compound  symmetry  case  theory  force from third-order IFCs as % of that from second-order IFCs at classical thermal displacements  percentage share of four-phonon interactions in the scattering of heat-conducting phonons  percentage of κ_lat carried by phonon coherences
RuScSbO6  No. 102  300 K  DFT (r2SCAN)  14  3  2
SnInAgSe4  No. 82  600 K  r²SCAN+rVV10  29  30  10
CoZnF6  No. 148  600 K  r²SCAN+U  25  18  17
CrGaSe3  No. 36  600 K  r²SCAN+rVV10  23  10  2